| formula | system | functional | remark | result |
|---|---|---|---|---|
| methylated amorphous SiO2 (a model of SiOCH), with 2.8 Si-CH3 and 1.4 OH per nm² | reaction O-[C3H9Si]* + Ru(acac)3 → O-Ru(acac)2* + [C3H9Si]acac (Ru(acac)3 = tris(acetylacetonato)ruthenium) at a full inhibitor layer of (dimethylamino)trimethylsilane (bound by SiMe3(NMe2) + H* → SiC3H9* + C2H7N; 0.7 per nm²), 1.45 nm² cell | optB88-vdW//r2SCAN+rVV10 | not checked against measurements; a higher saddle may lie on the way; crowded by its periodic images; from a constrained structure, not a true saddle; one patch of a glass that a learned potential made; the slab may have a lower form | energy barrier with respect to the adsorbed state 2.90 eV |
| unpassivated, adsorbate-free Si(001) surface, 2×1 | reaction C2H2(g) → C2H2* (addition to dangling bonds; one C atom bonds to each site) at the two atoms of one dimer (bare Si and bare Si), A = 2.36 nm² per surface cell | HSE06-D3(BJ)//r2SCAN+rVV10 | r2SCAN+rVV10 missed its lab check on barriers; a barrierless path may exist | activation energy with respect to the adsorbed reactant 0.08 eV; ΔE‡ measured from the infinitely separated reactants -0.66 eV; reverse activation energy 2.40 eV |